## clean W(110) surface, (cyclopentadienyl)tris(dimethylamido)hafnium adsorbed on a full inhibitor layer of 1-octanethiol (bound by OctSH → C8H17S* + ½ H2; 6.1 per nm²), less one molecule per cell,, 1.48 nm² cell, gas at 10 Pa
transition-state theory on rev-vdW-DF2//r2SCAN+rVV10 results
remark: not checked against measurements; with estimated vibrations
lg θ_eq for molecular adsorption at 250 °C, with no reactions considered: -10.9

## amorphous HfO2 with 6.7 OH per nm², trimethylindium adsorbed on a full inhibitor layer of butanethiol (bound by BuSH + OH* → C4H9S* + H2O; 3.3 per nm²), less one molecule per cell,, 1.19 nm² cell, gas at 10 Pa
transition-state theory on r2SCAN+rVV10 results
remark: not checked against measurements; one patch of a glass that a learned potential made; with estimated vibrations
lg θ_eq for molecular adsorption at 250 °C, with no reactions considered: -4.6

## distorted cubic TaN(100), bare, acetylacetone (enol) adsorbed, 1.54 nm² cell, gas at 10 Pa
transition-state theory on rev-vdW-DF2//r2SCAN+rVV10 results
remark: not checked against measurements; a structure isn't fully relaxed; its electronic state is in doubt; the ideal slab's distortion is peculiar to this cell
lg θ_eq for molecular adsorption at 250 °C, with no reactions considered: 0.0

## amorphous Si3N4 with 4.3×10¹⁴ cm⁻² NH2 and 4.3×10¹⁴ cm⁻² NH, H2O adsorbed on a full inhibitor layer of 1,2,4-triazole (bound by triazole + NH2* → C2H2N3* + NH3; 3.4 per nm²), 1.16 nm² cell, gas at 10 Pa
transition-state theory on optB88-vdW//r2SCAN+rVV10 results
remark: r2SCAN+rVV10 missed its lab check on layers' densities and losses; one patch of a glass that a learned potential made; the slab has a lower form
lg θ_eq for molecular adsorption at 250 °C, with no reactions considered: -5.6

## clean C54-TiSi2(001), tetrakis(dimethylamido)hafnium adsorbed on a full inhibitor layer of ethanol (bound by EtOH → C2H5O* + H*; 5.1 per nm²), 1.57 nm² cell, gas at 10 Pa
transition-state theory on optB88-vdW//r2SCAN+rVV10 results
remark: not checked against measurements; the slab has a lower form; with estimated vibrations
lg θ_eq for molecular adsorption at 250 °C, with no reactions considered: -8.6

## clean Co(0001) surface, tetrakis(dimethylamido)hafnium adsorbed on a full inhibitor layer of butanal (bound by butanal → C4H7O* + ½ H2; 6.1 per nm²), less one molecule per cell,, 1.47 nm² cell, gas at 10 Pa
transition-state theory on rev-vdW-DF2//r2SCAN+rVV10 results
remark: not checked against measurements; the reference layer relaxed to a lower form; with estimated vibrations
lg θ_eq for molecular adsorption at 250 °C, with no reactions considered: -10.7

## SiC (4H polytype, (0001) surface, one OH bound to each top Si), tetrakis(tert-butoxo)hafnium adsorbed, 1.80 nm² cell, gas at 10 Pa
transition-state theory on rev-vdW-DF2//r2SCAN+rVV10 results
remark: not checked against measurements; on the hexagonally stacked one of this polytype's two terraces
lg θ_eq for molecular adsorption at 250 °C, with no reactions considered: -9.5

## amorphous MoO3 with 4.1 OH/nm² (model of the native oxide on Mo), H2 adsorbed on a full inhibitor layer of butylphosphonic acid (bound by BuPO3H2 + OH* → PC4H10O3* + H2O; 3.4 per nm²), 1.46 nm² cell, gas at 10 Pa
transition-state theory on optB88-vdW//r2SCAN+rVV10 results
remark: r2SCAN+rVV10 missed its lab check on layers' densities and losses; one patch of a glass that a learned potential made; the reference surface relaxed to a lower form
lg θ_eq for molecular adsorption at 250 °C, with no reactions considered: -7.3

## clean Ru(0001) surface, bis(ethylcyclopentadienyl)ruthenium adsorbed on a full inhibitor layer of phenylphosphonic acid (bound by PhPO3H2 → PC6H6O3* + ½ H2; 1.9 per nm²), 1.57 nm² cell, gas at 10 Pa
transition-state theory on r2SCAN+rVV10 results
remark: not checked against measurements; with estimated vibrations
lg θ_eq for molecular adsorption at 250 °C, with no reactions considered: -3.2

## clean Rh(111) surface, MoO2Cl2 adsorbed on a full inhibitor layer of butanethiol (bound by BuSH → C4H9S* + ½ H2; 7.0 per nm²), less one molecule per cell,, 0.99 nm² cell, gas at 10 Pa
transition-state theory on optB88-vdW//r2SCAN+rVV10 results
remark: not checked against measurements; its electronic state is in doubt; r2SCAN+rVV10's magnetism here may be an artefact; the reference layer relaxed to a lower form; with estimated vibrations
lg θ_eq for molecular adsorption at 400 °C, with no reactions considered: -7.3

## hydrogen-passivated Si0.5Ge0.5(100)-(2×1) surface with a single H on every dimer atom, bis(ethylcyclopentadienyl)ruthenium adsorbed, 1.22 nm² cell, gas at 10 Pa
transition-state theory on rev-vdW-DF2//r2SCAN+rVV10 results
remark: not checked against measurements; one random arrangement of the alloy
lg θ_eq for molecular adsorption at 250 °C, with no reactions considered: -8.1

## bare Mo(110), MoF6 adsorbed on a full inhibitor layer of acetylacetone (enol) (bound by Hacac → C5H7O2* + ½ H2; 3.3 per nm²), 1.54 nm² cell, gas at 10 Pa
transition-state theory on r2SCAN+rVV10 results
remark: not checked against measurements; each molecule is taken to wait as the bound ion; the adsorbed precursor is ionized, so this holds only at about one per cell; with estimated vibrations
lg θ_eq for molecular adsorption at 400 °C, with no reactions considered: -0.2

## clean Cu(111) surface, tricarbonyl(trimethylenemethane)ruthenium adsorbed on a full inhibitor layer of pivalic acid (bound by tBuCOOH → C5H9O2* + ½ H2; 3.4 per nm²), less one molecule per cell,, 1.48 nm² cell, gas at 10 Pa
transition-state theory on rev-vdW-DF2//r2SCAN+rVV10 results
remark: not checked against measurements; the inhibitors move aside, over an unknown barrier; with estimated vibrations
lg θ_eq for molecular adsorption at 250 °C, with no reactions considered: -10.7

## amorphous SiO2 with 4.1 OH/nm², H2 adsorbed on a full inhibitor layer of (dimethylamino)dimethyl(octyl)silane (bound by SiMe2(nOct)(NMe2) + H* → SiC10H23* + C2H7N; 2.8 per nm²), 1.45 nm² cell, gas at 10 Pa
transition-state theory on HSE06-D3(BJ)//r2SCAN+rVV10 results
remark: r2SCAN+rVV10 missed its lab check on layers' densities and losses; one patch of a glass that a learned potential made; the reference surface relaxed to a lower form; the slab has a lower form
lg θ_eq for molecular adsorption at 250 °C, with no reactions considered: -8.9

## pristine TiN(100), dicarbonyl(cyclopentadienyl)(ethyl)ruthenium adsorbed on a full inhibitor layer of acetylacetone (enol) (bound by Hacac → C5H7O2* + ½ H2; 3.4 per nm²), less one molecule per cell,, 1.78 nm² cell, gas at 10 Pa
transition-state theory on optB88-vdW//r2SCAN+rVV10 results
remark: not checked against measurements; its electronic state is in doubt; with estimated vibrations
lg θ_eq for molecular adsorption at 250 °C, with no reactions considered: -9.0

## Si(100)-(2×1):NH2,H (one pair per dimer, NH2 confined to one side of the dimer row), HfCl4 adsorbed on a full inhibitor layer of butanethiol (bound by BuSH + NH2* → C4H9S* + NH3; 3.4 per nm²), less one molecule per cell,, 1.18 nm² cell, gas at 10 Pa
transition-state theory on HSE06-D3(BJ)//r2SCAN+rVV10 results
remark: not checked against measurements; with estimated vibrations
lg θ_eq for molecular adsorption at 250 °C, with no reactions considered: 0.0

## amorphous Al2O3 with 7.2 OH/nm², WOCl4 adsorbed on a full inhibitor layer of aniline (bound by aniline + OH* → C6H6N* + H2O; 4.5 per nm²), 1.11 nm² cell, gas at 10 Pa
transition-state theory on rev-vdW-DF2//r2SCAN+rVV10 results
remark: not checked against measurements; one patch of a glass that a learned potential made; the slab has a lower form; with estimated vibrations
lg θ_eq for molecular adsorption at 400 °C, with no reactions considered: -10.2

## a-Ta2O5 (4.7 OH/nm²) bearing O-MoOF3* from O-H* + MoOF4 → O-MoOF3* + HF, H2 adsorbed, 1.27 nm² cell, gas at 10 Pa
transition-state theory on rev-vdW-DF2//r2SCAN+rVV10 results
remark: not checked against measurements; one patch of a glass that a learned potential made; the precursor's own reaction is doubtful; the slab has a lower form
lg θ_eq for molecular adsorption at 250 °C, with no reactions considered: -7.1